First-principles data

Sc3GeC in Cmcm; DFT-r2SCAN; heat of formation: -0.80 eV per atom
C22H26O4 in No. 2; r2SCAN+rVV10; heat of formation: -0.18 eV per atom